Simulation summary

## α-quartz SiO2, pair made of germanium substituting for silicon and an oxygen self-interstitial, charge +2, spin 1, about C1 symmetry, nucleus: O with 2 Si at 1.57 to 1.65 Å, 3.32 Å from the atom with the most spin
HSE06 results
principal ¹⁷O hyperfine value (smallest in size): -2.39 MHz
principal ¹⁷O hyperfine value (middle in size): -2.63 MHz
principal ¹⁷O hyperfine value (largest in size): -7.17 MHz
core-polarization part of the isotropic ¹⁷O hyperfine coupling: 1.02 MHz

## m-HfO2, titanium substituting for hafnium, charge -2, spin 1, about C1 symmetry, nucleus: O with 3 Hf at 2.09 to 2.21 Å and 1 Ti at 2.26 Å, 2.26 Å from the atom with the most spin
HSE06 results
principal ¹⁷O hyperfine value (smallest in size): -1.15 MHz
principal ¹⁷O hyperfine value (middle in size): 1.91 MHz
principal ¹⁷O hyperfine value (largest in size): 3.18 MHz
core-polarization part of the isotropic ¹⁷O hyperfine coupling: 0.37 MHz

## corundum (Al2O3), indium substituting for aluminum, charge -1, spin 1/2, about C3 symmetry, nucleus: O with 3 Al at 1.82 to 1.93 Å and 1 In at 2.34 Å, 2.34 Å from the atom with the most spin, mean of 3 alike
HSE06 results
remark: this charge is never the stable one
principal ¹⁷O hyperfine value (smallest in size): -28.9 MHz
principal ¹⁷O hyperfine value (middle in size): -28.9 MHz
principal ¹⁷O hyperfine value (largest in size): -38.4 MHz
core-polarization part of the isotropic ¹⁷O hyperfine coupling: 1.91 MHz

## InGaZnO4 (space group P2/m), pair made of nitrogen substituting for oxygen and silicon substituting for gallium, Ga and Zn ordered in rows, charge +1, spin 1/2, on the O site with 2 Ga and 2 Zn at a mean 2.03 Å, about C1 symmetry, nucleus: O with 1 Si at 1.69 Å and 3 In at 2.27 to 2.32 Å, 2.6 Å from the atom with the most spin
HSE06 results
principal ¹⁷O hyperfine value (smallest in size): -2.68 MHz
principal ¹⁷O hyperfine value (middle in size): -2.75 MHz
principal ¹⁷O hyperfine value (largest in size): -24.2 MHz
core-polarization part of the isotropic ¹⁷O hyperfine coupling: 5.78 MHz